Simulation summary

We ran r²SCAN on Ge on Ga's site with added H near the interface of SiO2 on the polar faces of GaN (depth 3.2 Å in the GaN, Ga-polar (0001) face against SiO2, interface 1) (remark: one site in one model; the same calculation in HSE06 missed its lab check) and found that its E(+2/+1) − EV, with EV of GaN is 1.75 eV.